First-principles data

According to r²SCAN+rVV10, a single Ir adatom on Ir(111) with 25% of the surface-layer atoms replaced by Pt (remark: the added element's arrangement is assumed) has a distance to the nearest Ir atom (at its lowest site) of 2.44 Å, a height above the clean surface's outermost atom (at its lowest site) of 1.72 Å, a Bader charge (at its lowest site) of -0.05 e and a magnitude of its Hirshfeld spin moment (at its lowest site) of 0.87 μB.